| Crystal | Space group | Theory | Remark | Result |
|---|---|---|---|---|
| BaLaRh4 | F-43m | r2SCAN | metallic, and in good metals electrons carry most of the heat | electronic thermal conductivity κ_e at 300 K estimated using the Wiedemann-Franz law 20 W/m·K; B/G 3.35; longitudinal speed of sound 4.22 km s⁻¹; speed of sound (transverse waves) 1.95 km s⁻¹; average acoustic velocity 2.20 km s⁻¹; Debye temperature θ_D 244 K; glass limit of κ_lat 0.63 W/m·K |
| IrPt3Ge4 | Pm | r2SCAN | - | DOS at the Fermi level (SOC included) 0.28 per eV per atom |
| intermetallic YNi₄Zn | F4̄3m, No. 216 | r2SCAN | - | average QTAIM atomic volume of Y 13.3 Å3; average QTAIM atomic volume of Ni 13.2 Å3; average QTAIM atomic volume of Zn 14.1 Å3 |
| Fe3Se4 | C2/m | r2SCAN | - | average QTAIM atomic volume of Fe 11.2 Å3; average QTAIM atomic volume of Se 26.9 Å3 |